Simulation summary

HISS predicts that COSe (#160) (under an applied pressure of 1 GPa) has a calculated energy band gap of 5.39 eV.
optB88-vdW gives Na3Sr3Sb2Bi (#189) a ΔEf of -0.95 eV per atom.